DFT results

When electrons in Hg2GeSiP4 (I-4) is calculated with HSE06 + spin-orbit coupling, the thermopower S with 1e+18 carriers/cm³ at 300 K is -242 uV/K, the thermopower S with 1e+19 carriers/cm³ at 300 K is -135 uV/K and the thermopower S with 1e+20 carriers/cm³ at 300 K is -61 uV/K.